1. YScPd₄Al₂ (space group No. 187): DFT-r2SCAN modulus of elasticity in shear 38.9 GPa, Young's modulus (Y) 105 GPa, Poisson's ratio σ 0.35, density 7.14 g/cm^3, bulk modulus (K) 121 GPa, universal anisotropy 0.05
2. Ca₃C₃S (space group No. 8): DFT-r2SCAN mean Bader basin volume V_Bader of Ca 13.3 Å³, mean Bader basin volume V_Bader of C 17.0 Å³, mean Bader basin volume V_Bader of S 31.3 Å³
3. Ni2MnGa (space group Fm-3m): DFT-r2SCAN mean Bader basin volume V_Bader of Ni 12.6 Å³, mean Bader basin volume V_Bader of Mn 10.6 Å³, mean Bader basin volume V_Bader of Ga 12.3 Å³
4. CaLaCuSi3 (space group Fmmm): DFT-r2SCAN mean ε2 over 800–2500 nm (interband only, no Drude term) 16
5. SrCaAg (space group No. 63): DFT-r2SCAN second-order elastic constant C44 15.0 GPa, second-order elastic constant C55 9.5 GPa, second-order elastic constant C66 12.8 GPa
6. CaYIn₂Te₄ (space group No. 10): r2SCAN+rVV10 N(EF) with SOC 0.45 per eV per atom
7. MnGaBrCl₄ (space group No. 12): r2SCAN+U+rVV10 mh* (DOS) 14 m_0, effective density of states for holes at T = 300 K 1.3e+21 cm⁻³, energy separation to the next valence band of the same spin 0.18 eV
8. LuAlCO (space group No. 186): r2SCAN shifted to the HSE06 gap long-wavelength refractive index 2.51, ion-clamped dielectric constant 6.28, real refractive index (589 nm) 2.66, birefringence in the long-wavelength limit 0.212, birefringence Δn at 589 nm 0.282, direct absorption onset at α = 1 μm⁻¹ 3.40 eV